Computed values

At the HSE06 level, the titanium gallium carbide Ti3GaC (Pm-3m, no. 221) shows a bulk modulus B of 173 GPa.

According to PBEsol, intermetallic NbPt4 (I4/m, no. 87) has a bulk modulus B of 280 GPa.

At the PET-MAD-S 1.6 (machine-learned potential) level, RbAlTe2 (I4/mcm) shows a bulk modulus B of 20 GPa.

According to HSE06+D3(BJ), I4BrCl (P1, no. 1) has a bulk modulus B of 10 GPa.

At the PBEsol level, SnSi5C4Ge2 (P3m1) shows a bulk modulus B of 129 GPa.

At the PBEsol level, AgCo2BO4 (I-42m, no. 121) (remark: not the ground state) shows a bulk modulus B of 174 GPa.

According to PBEsol, intermetallic Nb2Cr (I4/mcm, no. 140) has a bulk modulus B of 189 GPa.

According to PBEsol, intermetallic PdCu2Sn2 (P-6m2, no. 187) has a bulk modulus B of 111 GPa.

At the PET-MAD-S 1.6 (machine-learned potential) level, Ti2Ru3AgAl2 (I-4m2) shows a bulk modulus B of 178 GPa.

At the PET-OMAD-S+D3(BJ) (machine-learned potential) level, the magnesium mercury zinc sulfide MgHg2Zn3S6 (P3m1, no. 156) shows a bulk modulus B of 70 GPa.

According to HSE06+D3(BJ), Ti3Se5S (P31m, no. 157) has a bulk modulus B of 47 GPa.

According to HSE06+D3(BJ), Hf3Zr2S6Se4 (P3m1, no. 156) has a bulk modulus B of 45 GPa.